Computed values

Y6P2Se3S (C2/m), (001) surface, ending in Y over Se, Y and P and, on the other side, ending in S over Y by r²SCAN => surface energy averaged over both terminations 1.09 J/m2, mean tensile surface stress τ (in-plane average) 0.7 N/m